{"compound": "α-In2Se3-type AlInS3 QL, atomic order S-Al-S-In-S (bottom first)", "system": "the polar form is the one with its fourfold metal below, in a form that is polar, but stacked as AbBaC, on the polar form's lattice", "method": "DFT (PBEsol)", "remark": "not checked against measurements", "relative energy with respect to the polar structure [meV per 5-atom cell]": -5.72}
{"compound": "bare α-Al2O3(1-102)", "system": "ordered monolayer of the phosphonic acid C6H7O3P (R-PO(OH)2 → RPO3H* + H*, R = phenyl, H* on a surface anion), 2.74 molecules per nm², 2 per cell", "method": "optB88-vdW on rev-vdW-DF2 geometries", "remark": "this kind of calculation missed its lab check; such changes were mostly too negative; protons moved, so the layer isn't quite the equation's product", "work function change upon coating (vacuum level shift, no band bending) [eV]": -0.16}
{"compound": "freestanding Hf0.5Zr0.5O2 membrane with (100) faces and 6 cation layers, derived from the polar oIII polymorph (Pca2_1)", "system": "polar axis c, Hf and Zr in alternate planes, with 2 H2O taken up on each face per 26 Å² cell", "method": "PBEsol on r²SCAN+rVV10 geometries", "remark": "not checked against measurements", "excess energy over the bulk monoclinic (P21/c) polymorph and free H2O molecules at 0 K [meV per cation]": 6.8}
{"compound": "gas-phase dissociative electron attachment e⁻ + Cr(CO)4(NCMe) → Cr(CO)4⁻ + MeCN", "system": "NCMe: acetonitrile", "method": "B2GP-PLYP-D3(BJ)//ωB97X-D3(BJ)", "remark": "not checked against measurements; spin-contaminated", "thermochemical threshold at 0 K [eV]": -0.08}